PBE0@PBE run on zinc-blende AlAs, (110) surface plane, 12.1 Å film finished: electron affinity = 3.8 eV; vs experiment: AlAs (F-43m): electron affinity 3.5 eV (300 K)
DFT-HSE06 run on orthorhombic Cd4S5Zn in Imm2, no. 44, (100) surface plane, 6.1 Å film finished: electron affinity = 3.7 eV
DFT-PBEsol run on tetragonal CaCl3Rb in P4/mbm, no. 127, (100) surface plane, 3.7 Å film finished: electron affinity = 2.2 eV
DFT-r2SCAN run on Al2AsSb in P3m1, (11-20) surface, 6.3 Å film finished: electron affinity = 4.4 eV
DFT-HSE06 run on FrLuS2, slab cut parallel to the (11-20) plane, about 8 Å thick (on the ordered crystal's own axes), with Cs for the outermost Fr finished: electron affinity = 1.5 eV
DFT-HSE06 run on trigonal CuGaTe2 in P3m1, no. 156, (11-20) surface plane, 6.4 Å film (remark: doubtful: this k-mesh is coarse for a metal) finished: electron affinity = 4.3 eV
DFT-HSE06 run on monoclinic Te2Zr in C2/m, no. 12, (010) surface plane, 3.9 Å film (remark: doubtful: this k-mesh is coarse for a metal) finished: electron affinity = 4.3 eV
r2SCAN+D3(BJ) run on monoclinic I4LiSc in C2/m, no. 12, nanosheet, 4 layers finished: electron affinity = 4.5 eV